According to RPBE//r2SCAN+rVV10, the ligand transfer F* + SiH2Cl2 → Cl* + SiH2FCl, which hands Cl to a top Ga atom (originally bonded to 3 F and 2 O) on fluorinated β-Ga₂O₃(010), θ(F) = 11.6 nm⁻² (1.37 nm² cell) (remark: not checked against measurements; the surface is metastable, as it has a lower form) has a binding energy of the reactant on the surface before reaction (negative if bound) of 0.58 eV and a ΔE_rxn (separated reactants → adsorbed products, before desorption) of 0.02 eV.

At the HSE06-D3(BJ)//r2SCAN+rVV10 level, the reaction O-H* + O-Ta(NMe2)4* → (O)2Ta(NMe2)3* + HNMe2 (later ligand exchange; following O-H* + Ta(NMe2)5 → O-Ta(NMe2)4* + HNMe2; the grafted Ta is bonded to two O of the surface) on hydroxylated m-ZrO₂(001) surface with 7.5 nm⁻² of bridging OH (1.07 nm² cell) (remark: r2SCAN+rVV10 missed its lab check on barriers) shows an activation energy Ea of 0.07 eV and a reverse barrier height measured from the adsorbed product state of 0.52 eV.

According to HSE06 (relaxed in HSE06), interstitial H in amorphous Sn-Zn oxide (Sn:Zn = 1:2) (154-atom sample no. 4) (remark: a learned potential made the glass; the activation energy is too high, to judge by measurements on In-Ga-Zn oxides) has a long-range migration enthalpy Em from the ground-state site, q = +1 of 1.06 eV.

According to DD-RSH-CAM, In_Zn in cubic ordered Mg₀.₂₅Zn₀.₇₅Se (P4̄3m) (an ordered alloy) (remark: a lower state may be missing; a further charge may be stable; this method missed its lab check) has a highest stable charge q of 1 e and a lowest stable defect charge state of -1 e.

At the DFT (r2SCAN) level, P at the Rh(111)/bcc Ta(110) coincidence interface (one solute atom per 0.75 nm², matched at 6:5 surface cells, rotated by 19.5°, Ta strained by -0.4% and -2.4%) (remark: not checked against measurements; an idealized interface, with no sites tried inside the Ta) shows a segregation energy at the most stable site, relative to a substitutional site in bulk Rh (negative = favorable segregation) of -0.87 eV.

At the DFT (PBEsol) level, the solute Ge on the (100) surface of Cu (Fm-3m) (unreconstructed, with the step along [011], on the vicinal (9 -1 1) surface with terraces 11.4 Å wide, one Ge per 7.6 Å of step, with Ge in place of a top-layer Cu atom at the step's foot) shows a height relative to the unrelaxed step edge of -1.51 Å, a lateral distance from the unrelaxed step edge (positive towards the lower terrace) of 1.44 Å and a closest Ge-Cu contact of 2.43 Å.

At the HSE06 on r2SCAN+rVV10 geometries level, Zn-Zr co-doped h-BN-like GaN (8.33% Zn, 8.33% Zr of cation sites), constrained to be planar (clamped to the wurtzite phase's (0001) plane at +2% biaxial strain, one quasi-random Ga40Zn4Zr4N48 cell) (remark: not checked against measurements) shows a highest occupied eigenvalue with the wurtzite film's set to zero (anion alignment) of 0.36 eV and a lowest unoccupied eigenvalue with the wurtzite film's set to zero (anion alignment) of 0.23 eV.

According to hybrid DFT (HSE06), Hᵢ-C_O in o-HfO₂ (Pca2₁) (charge 0, spin 1/2, on the O site with 3 Hf at a mean 2.10 Å, about C1 symmetry, nucleus: Hf with 6 O at 2.04 to 2.22 Å, 1 C at 2.29 Å and 1 H at 2.47 Å, 2.29 Å from the atom with the most spin) (remark: this charge is never the stable one; the electron may be partly the host's own; the isotropic part lacks core polarization) has a ¹⁷⁷Hf HFC principal value Aii (lowest in magnitude) of 99.8 MHz, a ¹⁷⁷Hf HFC principal value Aii (second largest in magnitude) of 101 MHz and a principal component of A(¹⁷⁷Hf) with the largest absolute value of 144 MHz.

According to HSE06 ΔSCF on r2SCAN+rVV10 geometries, a C atom (in C6H14N; bonded to H, N and 2 C; one of 2 alike) of the adsorbed product of the step SiH3(NiPr2) → SiH3* + NiPr2* on bare Ge(100) slab with p(2×2) dimer buckling (coverage 0.78 per nm²) (remark: its lab check passed, but had no case like this; the product may have lower forms) has a C 1s BE (vs. E_vac of the adsorbate-free surface, one-point calibration to experiment) of 290.33 eV.

At the harmonic transition-state theory on optB88-vdW//rev-vdW-DF2 level, the reaction Ni(iPr-dad)2* → Ni(iPr-dad)* + iPr-dad* on Al/Ni-terminated NiAl(110) precovered with 0.6 iPr-dad per nm² (1.64 nm² cell, iPr-dad: 1,4-diisopropyl-1,4-diazabutadiene) (remark: the same calculation in rev-vdW-DF2 missed its lab check on clean surfaces' barriers; the path may rise further; only an estimate, as no saddle converged; may be too fast, as any rise to the separated fragments isn't counted) shows a log10 kf(200 °C) in s⁻¹ of -1.8, a log10 kf(300 °C) in s⁻¹ of 0.4 and a log10 kf(400 °C) in s⁻¹ of 1.9.

At the DD-RSH-CAM level, Cd_Al in MgAl₂O₄ spinel (Fd3̄m) (remark: a lower state may be missing; this method missed its lab check on levels) shows a zero-phonon line (ZPL) for electron capture at q = 0 of 6.70 eV, a relaxation energy E_rel (electron capture, initial charge 0) of 1.01 eV, a mean phonon energy ħω for electron capture at q = 0 of 80 meV, a lower limit on the Huang–Rhys factor for electron capture by a center of charge 0 of 12.6, a classical energy barrier to non-radiative electron capture by the defect in charge state 0 of 8.02 eV and a peak emission energy Eem for electron capture at charge 0 (if radiative) of 5.69 eV.

According to ωB97M-V/SMD//B3LYP-D4, H₂F₃⁻-induced silicon–oxygen bond cleavage in Si(OH)₃–OB(OH)₃⁻ (a molecular model of borosilicate glass) in aqueous medium (3 further explicit waters, etchant at 1 mol/L, associative path) (remark: this method missed its lab check; the change with temperature is unreliable; continuum solvation is poor at so high a charge) has a Gibbs free energy barrier at 80 °C (largest rise from the reactants or any preceding minimum) of 51.4 kJ mol⁻¹ and a log₁₀(k_TST/s⁻¹) per bond (80 °C, [etchant] = 1 M) of 5.3.

At the DD-PBE0 on HSE06 geometries level, V_O-B_Mg in B1 MgO (charge +2, spin 1/2, about Cs symmetry, nucleus: O with 6 Mg at 2.06 to 2.17 Å, 3.67 Å from the atom with the most spin, mean of 2 alike) shows an isotropic ¹⁷O HFCC of -16.7 MHz, a ¹⁷O dipolar hyperfine coupling T (A∥ = a_iso + 2T) of -2.86 MHz, a ¹⁷O quadrupole coupling constant of -0.64 MHz and a ∫(ρ↑ − ρ↓) dV over the atom's Voronoi cell of 0.019 electrons.

At the DFT (PBEsol) level, N diffusion along the coincidence-site-lattice interface between Rh(111) and O-terminated α-quartz SiO₂(0001) (matched at 13:4 surface cells, rotated by 13.9°, SiO2 strained by -1.5% and -1.5%) (remark: the same calculation in r2SCAN missed its lab check; an idealized interface; some host atoms leave their sites in the lowest form) shows an energy difference between interstitial N and the most stable state of N there of 0.00 eV.

According to PBE0-D3(BJ)/SMD//B3LYP-D4, the aqueous oxidation of the Ge-Si bond of Ge(SiH3)3-SiH3 (a cluster model of SiGe) by H2O2 with F⁻ (3 further explicit waters, etchant at 1 mol/L, its parts already together, a second alternative to the lowest path found, multistep oxidation) (remark: this method missed its lab check; ωB97M-V's barriers for Ge and SiGe are far above those from measured etch rates) has a Gibbs free energy barrier at 25 °C (largest rise from the reactants or any preceding minimum) of 84.0 kJ mol⁻¹.

At the DFT (r2SCAN) level, diffusion of the pair of substitutional Cl and a vacancy on Ru sites along the Σ5 (310)[001] symmetric tilt grain boundary in CsCl-type RuAl (remark: not checked against measurements) shows an energy change on moving the defect from bulk RuAl to the boundary (negative if energetically favourable) of -2.46 eV.